Computed values

1. TaPt2Se3 (space group P21/m, no. 11): r2SCAN+rVV10 formation energy from the elements -0.48 eV per atom
2. Re6RhPt (space group P-6m2, no. 187): r²SCAN formation energy from the elements -0.22 eV per atom
3. SrGdCuTe2S (space group Cmcm): r2SCAN+rVV10 formation energy from the elements -1.57 eV per atom
4. TaMoAs4 (space group Cm, no. 8): r²SCAN formation energy from the elements -0.37 eV per atom